added hydrogen atom in amorphous Ru37Ta37N26, in one cell, at the most stable site, with nearby atoms Ta 1.88, Ta 2.00, N 2.40 Å away by r2SCAN meta-GGA (remark: a learned potential made the glass) -> Bader charge of H -0.51 e, rough partial volume of H 0.2 Å³, largest displacement of a host atom (one of Ta) 0.37 Å